Q: What does DFT-PBEsol give for SrCaNH [R3m] (remark: without LO-TO splitting)?
A: The maximum zone-center phonon frequency (no LO-TO splitting) is 726 cm^-1.

Q: What does DFT (LDA) give for LiPbSb [F-43m] (remark: without LO-TO splitting)?
A: The maximum zone-center phonon frequency (no LO-TO splitting) is 191 cm^-1.

Q: What does DFT-PBEsol give for Mg3SeTe2 [I-4m2] (remark: without LO-TO splitting)?
A: The maximum zone-center phonon frequency (no LO-TO splitting) is 294 cm^-1.

Task: estimate the PET-MAD-S 1.6 (machine-learned potential) result for Mo6ZnSi [Pm-3] (remark: without LO-TO splitting).
Answer: maximum zone-center phonon frequency (no LO-TO splitting) 392 cm^-1

Q: What does DFT-r2SCAN give for SrCu2SiS4 [I-42m] (under biaxial strain of +2.4% in the (001) plane) (remark: without LO-TO splitting)?
A: The maximum zone-center phonon frequency (no LO-TO splitting) is 512 cm^-1.

Q: What does GFN1-xTB (tight binding) give for In5GaP5As [P3m1] (under biaxial strain of -1% in the (11-20) plane) (remark: without LO-TO splitting)?
A: The maximum zone-center phonon frequency (no LO-TO splitting) is 369 cm^-1.

Q: What does DFT-PBEsol give for ordered Zn0.25Cd0.75S0.75Se0.25 [P3m1] (at 1 GPa) (remark: without LO-TO splitting)?
A: The maximum zone-center phonon frequency (no LO-TO splitting) is 309 cm^-1.

Task: estimate the DFT-r2SCAN result for Zn2BC2 [I4/mmm] (remark: without LO-TO splitting).
Answer: maximum zone-center phonon frequency (no LO-TO splitting) 1530 cm^-1

Task: estimate the DFT-PBEsol result for Sr6Bi3IBr2 [C2/m] (remark: without LO-TO splitting).
Answer: maximum zone-center phonon frequency (no LO-TO splitting) 133 cm^-1

Q: What does DFT-PBEsol give for YPt2Sn [Fm-3m] (remark: without LO-TO splitting)?
A: The maximum zone-center phonon frequency (no LO-TO splitting) is 175 cm^-1.

Q: What does HSE12 give for C15 TiCo2 [Fd-3m] (under biaxial strain of +2% in the (110) plane) (remark: without LO-TO splitting)?
A: The maximum zone-center phonon frequency (no LO-TO splitting) is 383 cm^-1.

Q: What does PET-MAD-S 1.6 (machine-learned potential) give for MgAgZn2 [I4/mmm] (remark: without LO-TO splitting)?
A: The maximum zone-center phonon frequency (no LO-TO splitting) is 253 cm^-1.